{"formula": "2×1-reconstructed Si(001), otherwise H-terminated", "case": "reaction GeH4(g) → GeH3* + H* (dissociative adsorption) at the two atoms of one dimer (bare Ge and bare Ge), surface supercell of 2.36 nm²", "xc": "RPBE//r2SCAN+rVV10", "remark": "r2SCAN+rVV10 missed its lab check on barriers", "activation barrier (from the adsorbed state) [eV]": 0.63, "transition-state energy (relative to the separated reactants) [eV]": 0.68, "reverse barrier [eV]": 1.93, "overall barrier (largest rise from any state to a later one) [eV]": 0.68}
{"formula": "TiN", "sg": "Fm-3m", "case": "in biaxial tension in (100), equal strains in the plane, free along its normal", "xc": "GGA-PBEsol", "mean in-plane true stress (at 0.8% biaxial strain) [GPa]": 5.56, "mean in-plane true stress (at 2% biaxial strain) [GPa]": 12.7, "mean in-plane true stress (at 4% biaxial strain) [GPa]": 22.3}
{"formula": "α-cristobalite SiO₂(101) with 4.9 Q³ silanols/nm²", "case": "C atom (in C6H17N2OZr; bonded to 2 H, N and C; one of 2 alike) of the adsorbed product of the step O-Zr(NEtMe)3* + H2O → O-Zr(NEtMe)2(OH)* + HNEtMe (earlier: Zr(NEtMe)4 binds at O-H and loses NEtMe as HNEtMe), θ = 0.61 nm⁻²", "xc": "PBEsol ΔSCF on r2SCAN+rVV10 geometries", "remark": "not checked against measurements; the product may have lower forms", "core-level C 1s binding-energy shift (relative to C bonded to 2 H, N and C in gaseous Zr(NEtMe)4) [eV]": -0.17}
{"formula": "gas-phase dissociation GeCl2(NMe2)2 → GeCl(NMe2)2 + Cl", "xc": "PBE0-D3(BJ)//ωB97X-D3(BJ)", "remark": "not checked against measurements", "bond dissociation energy at 0 K [eV]": 3.99}
{"formula": "clean W(100)", "case": "one impact of a neutral 25 eV He atom, normal incidence, impact parameters 1.87 Å to top-layer W and 0.60 Å to W at depth 1.5 Å, slab at 0 K, depth measured from the topmost host atom, positive inward", "xc": "r2SCAN molecular dynamics", "remark": "one trajectory, not a mean", "gain in potential energy (at 71.9 fs) [eV]": 1.66}
{"formula": "non-crystalline TiO₂ with 4.1 surface OH groups per square nanometer", "case": "tetrakis(dimethylamido)hafnium adsorbed on a full inhibitor layer of bis(dimethylamino)dimethylsilane (bound by SiMe2(NMe2)2 + H* → SiC4H12N* + C2H7N; 2.0 per nm²), less one molecule per cell,, supercell area of 1.46 nm²", "xc": "r2SCAN+rVV10", "remark": "one patch of a glass that a learned potential made", "shortest distance from the molecule's N to the surface's H [Å]": 1.91, "shortest distance from the molecule's N to the surface's Ti [Å]": 2.11, "shortest distance from the molecule's Hf to the surface's O [Å]": 2.12, "height of the precursor's Hf above the undisturbed layer's top heavy atom [Å]": -0.7, "net Bader charge of the adsorbed molecule [e]": 0.25}
{"formula": "the reaction MoO2(acac)2(g) + chd(g) → Mo(s) + C6H6(g) + 4 CH3CHO(g) + 2 CO(g)", "case": "acac: acetylacetonate, chd: 1,3-cyclohexadiene", "xc": "optB88-vdW//rev-vdW-DF2", "remark": "this method missed its lab check, putting depositions too far uphill", "electronic reaction energy [eV]": 5.36, "reaction free energy with each gas at 1 bar (200 °C) [eV]": 0.96, "reaction free energy with each gas at 1 bar (300 °C) [eV]": 0.13, "reaction free energy with each gas at 1 bar (400 °C) [eV]": -0.69}
{"formula": "IGZO (InGaZnO₄)", "sg": "#10", "case": "Si–Zn defect pair (Si_{Ga}–Zn_{Ga}), Ga and Zn ordered in rows, charge +1, spin 1/2, about C1 symmetry, nucleus: O with 2 Ga at 1.91 to 2.14 Å and 2 Zn at 1.98 to 2.01 Å, 2.64 Å from the atom with the most spin", "xc": "HSE06 hybrid DFT", "net p spin on the atom (in its PAW sphere) [electrons]": 0.057}
{"formula": "antipolar o-ZrO₂ (Pbca) with 6.25% Sc cation substitution compensated by 1.56% vacancies on the O sublattice", "case": "fully relaxed Zr₃₀Sc₂O₆₃ supercell, one special quasi-random structure", "xc": "r2SCAN meta-GGA", "remark": "not checked against measurements", "shortest edge of the pseudocubic cell [Å]": 5.046, "middle edge of the pseudocubic cell [Å]": 5.108, "longest edge of the pseudocubic cell [Å]": 5.260}
{"formula": "antiphase boundary on (0 1 1) with displacement vector 1/2[1 0 0] in fluorite NiSi2", "xc": "GGA-PBEsol", "remark": "not checked against measurements", "antiphase boundary energy [J/m²]": 0.947}
{"formula": "Σ33 symmetric tilt boundary with boundary plane (225) and tilt axis [1-10] in CsCl-structured RuAl", "xc": "r2SCAN meta-GGA", "remark": "not checked against measurements; a lower structure may exist", "work of separation [J/m²]": 4.36}
{"formula": "clean Ru(0001)", "case": "reaction Ru(tmm)(CO)3 → Ru(tmm)(CO)2* + CO* (Ru(tmm)(CO)3 = tricarbonyl(trimethylenemethane)ruthenium) at a full inhibitor layer of trichloro(propyl)silane (bound by Si(nPr)Cl3 → SiC3H7Cl* + 2 Cl*; 1.3 per nm²), at a gas pressure of 10 Pa, in a 1.57 nm² simulation cell", "xc": "transition-state theory on rev-vdW-DF2//r2SCAN+rVV10", "remark": "not checked against measurements; a higher saddle may lie on the way; the inhibitors move aside, over an unknown barrier; with estimated vibrations", "log10 of the reverse rate constant in s⁻¹ (250 °C)": 9.9, "log10 of the reaction probability per collision (250 °C)": 0.0}